Simulation summary

formula; system; functional; remark; log₁₀ of the net reaction rate per surface site (s⁻¹) at 150 °C, side reactions ignored; log₁₀ of the net reaction rate per surface site (s⁻¹) at 250 °C, side reactions ignored; log₁₀ of the net reaction rate per surface site (s⁻¹) at 350 °C, side reactions ignored
a-HfO2 slab with 6.7 surface OH per nm²; "reaction [C6H5O3P]H* + Hf(NMe2)4 → [C6H5O3P]Hf(NMe2)3* + HNMe2 (Hf(NMe2)4 = tetrakis(dimethylamido)hafnium) at a full inhibitor layer of phenylphosphonic acid (bound by PhPO3H2 + OH* → PC6H5O3* + H* + H2O; 3.3 per nm²), less one molecule per cell,, A = 1.19 nm², P = 10 Pa"; transition-state theory on rev-vdW-DF2//r²SCAN+rVV10; "not checked against measurements; an upper limit; one patch of a glass that a learned potential made; the reference layer relaxed to a lower form; with estimated vibrations"; 4.1; 4.1; 3.8